Computed values

Calculations on the (001) facet of monoclinic Hf3UC4 in C2/m with RPBE (remark: on (001), next to C and U) yield a RPBE activation energy for N2 dissociation from the gas phase of 0.44 eV.
With RPBE, we obtain for the (010) facet of orthorhombic Co3Si in Cmmm (remark: on (010), next to Co) a RPBE activation energy for N2 dissociation from the gas phase of 1.87 eV, an activation barrier E_a for N2(ads) dissociation calculated with the RPBE functional of 2.11 eV and a RPBE transition-state energy for N2 dissociation of 1.87 eV.
With RPBE, we obtain for the (010) facet of orthorhombic Cu2RhLa2 in Cmcm (remark: on (010), next to La and Rh) a RPBE activation energy for N2 dissociation from the gas phase of 0.94 eV and a final-state energy E_FS for N2 dissociation (adjacent fragments, RPBE) of -0.47 eV.
With RPBE, we obtain for the (0001) facet of rhombohedral CoTc3 in R-3m (remark: on the first side of (0001), next to Co and Tc) a RPBE activation energy for N2 dissociation from the gas phase of 0.51 eV, an activation barrier E_a for N2(ads) dissociation calculated with the RPBE functional of 1.01 eV, a RPBE transition-state energy for N2 dissociation of 0.51 eV and a final-state energy E_FS for N2 dissociation (adjacent fragments, RPBE) of -0.12 eV.